one scandium atom incorporated on the ruthenium sublattice of RuAl at 2.1 Å below the Al/Ru-terminated (110) face
functional: r2SCAN+rVV10 on rescaled rev-vdW-DF2 geometries
remark: the same calculation in rev-vdW-DF2 missed its lab check on pure metals; the slab may have a lower magnetic state
Sc_Ru defect formation energy with chemical potentials from solid Sc and solid Ru: -0.49 eV
energy change on moving the impurity to this site from an equivalent site 4.2 Å below the surface: -0.87 eV